Within DFT-HSE06, V_Sc[0] (site 2 of 3) in Sc5SbBi4 (space group Immm) (30-atom cell) is found to have a density of states within about 0.4 eV of the Fermi energy of 0.260 states/eV per atom.